Calculated properties

Ni5Al3 (Cmmm), nickel vacancy (V(Ni)), a < b setting | PBEsol (remark: the same calculation in r2SCAN missed its lab check on diffusion in compounds) | effective energy of formation of the defect at 300 °C, stoichiometric crystal: 1.00 eV
columbium (Im-3m), substitutional Ta on the Nb site at the 1/2⟨111⟩ edge dislocation, Burgers vector b = 1/2⟨111⟩, ξ = ⟨112⟩, glide on (110), linear defect density of 1 per 8.0 Å | PBEsol | nearest-neighbor distance of Ta at the dislocation core: 2.76 Å | Loewdin partial charge of the tantalum atom at the dislocation core: 0.09 e | distance of the lowest-energy site from the dislocation core centre: 4.3 Å | percentage excess in Voronoi volume at its preferred site in the pristine core: 2.0 %
gaseous SbH2(NCO), name: dihydrido(isocyanato)antimony | ωB97X-D3(BJ) | central atom–ligand distance d(Sb–H): 1.701 Å | Sb–N interatomic distance: 2.029 Å | H–Sb–H interatomic angle: 91 degrees | smallest H–Sb–N bond angle: 93 degrees | maximum H-Sb-N angle: 94 degrees
hydrogen interstitial defect in a-Ga-Zn-O, Ga/Zn = 1/5, E_F at CBM, ½H2 as reference state, 150-atom structure no. 2 | DD-PBE0 (remark: a learned potential made the glass; the activation energy is too high, to judge by measurements) | sum of the lowest formation energy and the long-range migration barrier, charge +1: 0.93 eV
adsorbed cyclo[C(CH2CH3)CH2CH2CHCH] on the Al-terminated RuAl(100) surface | rev-vdW-DF2 | minimum bond length from adsorbed-species carbon to surface aluminum: 2.09 Å | maximum C-C bond length within the adsorbate: 1.55 Å
one I atom replacing one Si atom 5.1 Å under the Si-terminated (011) face of PtSi, unit cell with b < a < c | RPBE on rescaled rev-vdW-DF2 geometries (remark: the same calculation in rev-vdW-DF2 missed its lab check on pure metals) | energy to replace one silicon atom with iodine, referred to gaseous HI less half a molecule of H2 and to solid silicon: 4.06 eV
monoclinic (P21/c) Hf0.5Zr0.5O2 with Zn on 3.12% of the cation sites and compensating vacancies on 1.56% of the O sites, clamped to the polar phase's (001) plane at +2% biaxial strain, in its own lowest orientation, one quasi-random Zr16Hf15ZnO63 cell | r²SCAN (remark: not checked against measurements) | shortest pseudocubic lattice parameter: 5.148 Å | b_pc (a_pc ≤ b_pc ≤ c_pc): 5.150 Å | long-axis lattice parameter of the pseudocubic cell: 5.366 Å
amorphous Ta2O5 with 4.7 OH per 100 Å² of surface, reaction O-H* + MoO2Cl2 → O-MoOCl2(OH)* at a full inhibitor layer of acetic acid (bound by AcOH + OH* → C2H3O2* + H2O; 3.9 per nm²), less one molecule per cell,, supercell area of 1.27 nm² | r2SCAN+rVV10 (remark: not checked against measurements; one patch of a glass that a learned potential made; other bonds change too; the slab has a lower form) | ΔE_rxn (separated reactants → adsorbed products): -1.20 eV